Simulation summary

F_O in low-density a-InGaZnO$_4$ (5.24 g/cm³), O site, d(Zn–O) = 1.86, 1.89 Å and d(In–O) = 2.05 Å in the defect-free cell | DD-PBE0 (remark: a learned potential made the glass; not checked against measurements; one site in one model) | reaction energy E$_r$ for occupying the vacant O site from ½F$_2$ (charge state going from 0 to +1, electron chemical potential at the CBM, negative if downhill) -3.70 eV | reaction energy E$_r$ for occupying the vacant O site from ½F$_2$ (charge state going from +2 to +1, electron chemical potential at the CBM, negative if downhill) -5.32 eV